boron–antimony neutral-atom pair in isolation, lowest-lying state found, measured from the free-atom dissociation limit | scalar-relativistic PBE0 (remark: not checked against measurements) | interatomic potential energy U(r) at r = 0.9 Å: 73.96 eV | interatomic potential energy U(r) at r = 1 Å: 47.75 eV | interatomic potential energy U(r) at r = 1.1 Å: 30.92 eV | interatomic potential energy U(r) at r = 1.2 Å: 19.61 eV | interatomic potential energy U(r) at r = 1.3 Å: 11.84 eV | interatomic potential energy U(r) at r = 1.4 Å: 6.514 eV
manganese–tungsten neutral-atom pair in isolation, lowest-lying state found, measured from the free-atom dissociation limit | scalar-relativistic MP2 (remark: not checked against measurements) | interatomic potential energy U(r) at r = 0.4 Å: 4574.5 eV | interatomic potential energy U(r) at r = 0.45 Å: 3177.9 eV | interatomic potential energy U(r) at r = 0.5 Å: 2269.8 eV | interatomic potential energy U(r) at r = 0.6 Å: 1222.2 eV | interatomic potential energy U(r) at r = 0.7 Å: 668.4 eV | interatomic potential energy U(r) at r = 0.8 Å: 367.9 eV
an isolated pair of neutral Be and Cs atoms, lowest electronic state found, relative to the separate atoms | scalar-relativistic CCSD(T) (remark: not checked against measurements) | interatomic potential energy U(r) at r = 0.125 Å: 10003.0 eV | interatomic potential energy U(r) at r = 0.15 Å: 7310.6 eV | interatomic potential energy U(r) at r = 0.2 Å: 4297.0 eV | interatomic potential energy U(r) at r = 0.25 Å: 2697.6 eV | interatomic potential energy U(r) at r = 0.3 Å: 1786.2 eV | interatomic potential energy U(r) at r = 0.35 Å: 1245.8 eV
an isolated pair of neutral Fe and As atoms, lowest electronic state found, relative to the separate atoms | scalar-relativistic MP2 (remark: not checked against measurements) | interatomic potential energy U(r) at r = 0.9 Å: 166.8 eV | interatomic potential energy U(r) at r = 1.1 Å: 61.37 eV | interatomic potential energy U(r) at r = 1.2 Å: 37.74 eV | interatomic potential energy U(r) at r = 1.3 Å: 23.14 eV | interatomic potential energy U(r) at r = 1.4 Å: 13.30 eV | interatomic potential energy U(r) at r = 1.5 Å: 9.090 eV